ωB97X-D3(BJ) predicts that the reactant complex of the gas-phase reaction HfCp2Cl2 + Si(O)(OSiH3)2 → Hf(OSiCl(OSiH3)2)Cp2Cl (singlet; second reactant: a molecular model of a silanone, which is an Si=O; surface modeled: silica) has a length of the Hf–Cl bond that is cleaved in the reaction of 2.52 Å, a hafnium-chlorine bond order from Mayer analysis for the bond that the reaction breaks of 0.65, a Hf–O separation for the bond created by the reaction of 4.11 Å, a bond order (Mayer) of the Hf–O bond formed on going from reactants to products of 0.00, a Si–Cl separation for the bond created by the reaction of 2.35 Å and a bond order (Mayer) of the Si–Cl bond formed on going from reactants to products of 0.51.
ωB97X-D3(BJ) gives gaseous HfCl2(OtBu)⁻ (singlet, anion of: (tert-butoxo)dichlorohafnium) a center-to-ligand Hf-Cl separation of 2.406 Å, a R_Hf–O of 1.919 Å, a bond angle ∠(Cl–Hf–Cl) of 129 ° and an angle Cl-Hf-O of 115 °.
ωB97X-D3(BJ) gives an intermediate of the gas-phase ligand exchange HfCl4 + SiH2Cl2 → HfHCl3 + SiHCl3 (singlet, with both the old and the new bonds) a length of the Hf–Cl bond that is cleaved in the reaction of 2.71 Å, a hafnium-chlorine bond order from Mayer analysis for the bond that the reaction breaks of 0.35, a length of the Si–H bond that is cleaved in the reaction of 1.68 Å, a silicon-hydrogen bond order from Mayer analysis for the bond that the reaction breaks of 0.50, a Hf–H separation for the bond created by the reaction of 1.95 Å and a bond order (Mayer) of the Hf–H bond formed on going from reactants to products of 0.42.
ωB97X-D3(BJ) gives the transition state of the gas-phase reaction HfCpCl3 + Si(OH)(NH2)3 → Hf(OSi(NH2)3)CpCl2 + HCl (singlet path; second reactant: a molecular model of a silanol on nitride; surface modeled: silicon nitride) (remark: another of the model's groups binds in the highest saddle, which may lie too low) an interatomic distance R(Hf-Cl) of the cleaving bond of 3.19 Å, a Hf–Cl Mayer BO (bond being broken) of 0.28, an interatomic distance R(H-O) of the cleaving bond of 1.52 Å, a H–O Mayer BO (bond being broken) of 0.15, a length of the forming Hf–O bond of 2.11 Å and a Hf–O Mayer bond order (forming bond) of 0.70.
ωB97X-D3(BJ) predicts that gaseous HfCl(NH2) (name: amidochlorohafnium) has a R_Hf–Cl of 2.338 Å, a R_Hf–N of 1.995 Å and an angle Cl-Hf-N of 140 °.
ωB97X-D3(BJ) predicts that the transition state of the gas-phase reaction HfCp2Cl2 + SiH(OSiH3)3 → Hf(Si(OSiH3)3)Cp2Cl + HCl (singlet path; second reactant: a molecular model of a hydride; surface modeled: silica) has an interatomic distance R(Hf-Cl) of the cleaving bond of 3.25 Å, a Hf–Cl Mayer BO (bond being broken) of 0.39, an interatomic distance R(H-Si) of the cleaving bond of 1.88 Å, a H–Si Mayer BO (bond being broken) of 0.25, a length of the forming Hf–Si bond of 2.88 Å and a Hf–Si Mayer bond order (forming bond) of 0.63.
ωB97X-D3(BJ) predicts that the reactant complex (RC) for HfCl₄ + Si(OCH₃)(OSiH₃)₃ → Hf(CH₃O)Cl₃ + SiCl(OSiH₃)₃ in the gas phase (singlet; second reactant: a molecular model of a methoxy group; surface modeled: silica) has a length of the Hf–Cl bond that is cleaved in the reaction of 2.42 Å, a hafnium-chlorine bond order from Mayer analysis for the bond that the reaction breaks of 0.95, a length of the Si–O bond that is cleaved in the reaction of 1.66 Å, a silicon-oxygen bond order from Mayer analysis for the bond that the reaction breaks of 0.99, a Hf–O separation for the bond created by the reaction of 2.29 Å and a bond order (Mayer) of the Hf–O bond formed on going from reactants to products of 0.32.
ωB97X-D3(BJ) gives gaseous HfCl(OMe)3 (name: chlorotrimethoxohafnium) a R_Hf–Cl of 2.384 Å, a center-to-ligand Hf-O separation of 1.914 Å, an angle Cl-Hf-O of 109 ° and a bond angle ∠(O–Hf–O) of 110 °.
ωB97X-D3(BJ) predicts that the vapor-phase ligand metathesis of HfCl₄ with Al(CH₃)₃ giving Hf(CH₃)Cl₃ and Al(CH₃)₂Cl has a length of the reacting Hf–Cl bond in the first reactant of 2.31 Å, a MBO(Hf–Cl) for the reacting bond in the first reactant of 1.17, a Hirshfeld partial charge on the Hf atom of the first reactant of 0.66 e, a separation between the Al and C atoms of the second reactant's reacting bond of 1.96 Å, an Al–C Mayer bond order in the second reactant (reacting bond) of 1.05 and a Hirshfeld (stockholder) charge of aluminum in the second reactant of 0.59 e.
ωB97X-D3(BJ) gives gaseous HfClBr3⁻ (doublet, anion of: tribromochlorohafnium) a R_Hf–Cl of 2.402 Å, a center-to-ligand Hf-Br separation of 2.559 Å, a smallest angle between two Hf–Br bonds at the same Hf atom of 97 °, a largest bromine–hafnium–bromine bond angle of 138 °, a smallest Br–Hf–Cl bond angle of 98 ° and a widest angle at hafnium between Hf–Br and Hf–Cl bonds of 138 °.
ωB97X-D3(BJ) gives the entrance-channel complex of the gas-phase HfCl₄ + Si(OH)₂(OSiH₃)₂ → Hf(OSi(OH)(OSiH₃)₂)Cl₃ + HCl reaction (singlet; second reactant: a molecular model of a geminal silanol; surface modeled: silica) a length of the Hf–Cl bond that is cleaved in the reaction of 2.42 Å, a hafnium-chlorine bond order from Mayer analysis for the bond that the reaction breaks of 0.94, a length of the H–O bond that is cleaved in the reaction of 0.97 Å, a hydrogen-oxygen bond order from Mayer analysis for the bond that the reaction breaks of 0.90, a Hf–O separation for the bond created by the reaction of 2.37 Å and a bond order (Mayer) of the Hf–O bond formed on going from reactants to products of 0.30.
ωB97X-D3(BJ) gives the reactant complex of the gas-phase reaction HfCl4 + Si(OH)(OSiH3)3 → Hf(OSi(OSiH3)3)Cl3 + HCl (singlet; second reactant: a molecular model of a lone silanol; surface modeled: silica) a length of the Hf–Cl bond that is cleaved in the reaction of 2.43 Å, a hafnium-chlorine bond order from Mayer analysis for the bond that the reaction breaks of 0.94, a length of the H–O bond that is cleaved in the reaction of 0.97 Å, a hydrogen-oxygen bond order from Mayer analysis for the bond that the reaction breaks of 0.89, a Hf–O separation for the bond created by the reaction of 2.35 Å and a bond order (Mayer) of the Hf–O bond formed on going from reactants to products of 0.33.